First-principles data

crystal & system & method & remark & ionization potential [eV] \\
\hline
GeSe & sheet, +3% biaxial strain in its plane & DFT (LDA) & - & 4.90 \\
ordered GaSe$_{0.5}$S$_{0.5}$ & nanosheet & HSE03 & doubtful & 6.61 \\
HfSeTe & nanosheet, +3% biaxial strain in its plane & DFT (r2SCAN) & doubtful & 5.31 \\
ordered In$_{0.5}$Ga$_{0.5}$Te & nanosheet & HSE06@PBE & doubtful & 5.71 \\
WCrO$_{6}$ & nanosheet, on the lattice of WMoO6 & PBE+U & doubtful & 8.90 \\
ordered As$_{2}$Se$_{1.5}$S$_{1.5}$ & nanosheet & DFT (r2SCAN) & doubtful & 5.88 \\
InS & nanosheet, +1.5% uniaxial strain in its plane, at right angles to a shortest lattice vector, other dimensions held & DFT (LDA) & - & 6.55 \\
Na$_{2}$H$_{6}$SnSe$_{6}$ & nanosheet & PBEsol+D3(BJ) & - & 5.39 \\
LiAlCl4 & sheet & hybrid DFT (HSE06) & - & 8.61 \\
CaSn$_{3}$O$_{4}$ & nanosheet, +3% biaxial strain in its plane & PBEsol+D3(BJ) & doubtful & 4.83 \\
MoTe$_{2}$ & nanosheet & WC & - & 4.89 \\
Sn$_{3}$S$_{2}$Se$_{4}$ & nanosheet, -0.8% biaxial strain in its plane & DFT (PBEsol) & doubtful & 5.89 \\
VSe$_{2}$ & nanosheet, +2% biaxial strain in its plane & hybrid DFT (HSE06) & doubtful: the run may have ended in a false, metastable or unconverged electronic or spin state & 6.30 \\
MoSe2 & sheet & DFT (LDA) & - & 5.63 \\
GeBi$_{2}$Te$_{4}$ & nanosheet, +1% biaxial strain in its plane & vdW-DF-cx & doubtful & 5.38 \\
VSeTe & nanosheet, +1% biaxial strain in its plane & DFT (PBEsol) & - & 5.36 \\
Sb2Te3 & sheet & DFT (PBE) & - & 4.91 \\
ordered Sc$_{2}$Se$_{1.5}$Te$_{1.5}$ & nanosheet & DFT (PBE) & - & 5.36 \\
PtS$_{2}$ & nanosheet & DFT (r2SCAN) & - & 6.64 \\
ZrS$_{2}$ & nanosheet & DFT (PBEsol) & - & 6.37 \\
Hg2WO4 & sheet & HSE06@PBE & - & 7.24 \\
AlBP$_{2}$ & nanosheet & DFT (PBEsol) & - & 5.31 \\
GeTaVS$_{6}$ & nanosheet, +6% uniaxial strain in its plane, at right angles to a shortest lattice vector & DFT (LDA) & - & 5.84 \\
GaSe & nanosheet & DFT (r2SCAN) & - & 6.07 \\